According to AM05, hexagonal germanium dioxide(10-11) surface (slab thickness = 6.9 Å) has an electron affinity of 5.7 eV. At the r²SCAN+SOC level, RbK2P(110) surface (space group Fm-3m, #225) (slab thickness = 8.4 Å) shows an electron affinity of 2.2 eV. According to SG4, Si4CGe3(100) surface (space group I-42m, #121) (slab thickness = 13.1 Å) has an electron affinity of 4.7 eV. At the r²SCAN level, tetragonal scheelite bismuth vanadate(101) surface (space group I4_1/a, #88) (slab thickness = 4.7 Å) shows an electron affinity of 3.4 eV. At the HSE06 level, Cd2Zn3S3Se2(100) surface (space group Imm2, #44) (slab thickness = 4.0 Å) shows an electron affinity of 3.2 eV. At the HISS level, Cs2Cd2SPo2(010) surface (space group C2/m, #12) (slab thickness = 9.4 Å) shows an electron affinity of 2.8 eV. According to HSE06, the (10-10) surface of Zn3SeTe2 (space group P63mc) (10.9 Å film) has an electron affinity of 3.5 eV. According to EV93, a substitutional sulfur impurity at the tellurium site (S_Te) (3-fold site) in a sheet of antimony telluride (Sb2Te3) (1 in every 36 substituted) (remark: doubtful) has an electron affinity of 3.8 eV. At the MS1 level, a (001) slab of Lu2ZrO5 (film thickness ~11 Å, plane indexed on the ordered lattice, Sc replacing the outermost Lu atoms) shows an electron affinity of 1.4 eV. According to r²SCAN, the (010) surface of Y4CuIn (space group P21/m) (3.5 Å film) has an electron affinity of 2.7 eV. According to PBEsol, the (001) surface plane of lanthanum diselenide (LaSe2) (space group P2_1/c, #14) (slab thickness = 4.2 Å) has an electron affinity of 3.9 eV. At the PBEsol level, K2Sn3Te5(100) surface (space group C2/m, #12) (slab thickness = 13.6 Å) shows an electron affinity of 3.6 eV. According to HSE06, CdZn4S4Se(100) surface (space group I-4m2, #119) (slab thickness = 5.8 Å) has an electron affinity of 3.4 eV. At the HSE06 level, Cd3Hg2S3Se2(100) surface (space group C2, #5) (slab thickness = 14.1 Å) shows an electron affinity of 4.8 eV. At the PBEsol level, YFeF6(001) surface (space group Fm-3m, #225) (slab thickness = 4.1 Å) shows an electron affinity of 5.6 eV. According to HSE06, the (001) surface plane of calcium nitride fluoride (Ca2NF) (space group Fd-3m, #227) (slab thickness = 9.9 Å) has an electron affinity of 1.3 eV. According to HSE06@PBE, the (100) surface of TeSe5 (space group C2) (10.5 Å film) has an electron affinity of 4.7 eV. According to HSE06, Rb2ReCl6(111) surface (space group Fm-3m, #225) (slab thickness = 23.0 Å) (remark: not the ground state) has an electron affinity of 3.6 eV. At the r²SCAN+SOC level, SrTe2(100) surface (space group I4/mcm, #140) (slab thickness = 10.4 Å) shows an electron affinity of 3.6 eV. At the HSE06 level, PbCd3S4(010) surface (space group Cm, #8) (slab thickness = 4.2 Å) shows an electron affinity of 2.9 eV. At the mBEEF level, a (10-10) slab of Na3Ba3AsSb2 (film thickness ~7 Å, plane indexed on the ordered lattice, Sr replacing the outermost Ba atoms) shows an electron affinity of 3.0 eV. At the LDA level, the (110) surface plane of antimony thiophosphate (SbPS4) (space group C222_1, #20) (slab thickness = 5.4 Å) shows an electron affinity of 3.9 eV. According to r²SCAN-L, a freestanding sheet of InRhF6 (space group C2/m, #12) (3 layers thick) has an electron affinity of 5.4 eV. At the LDA level, Cd4ZnSeTe4(010) surface (space group Cm, #8) (slab thickness = 6.7 Å) shows an electron affinity of 4.1 eV.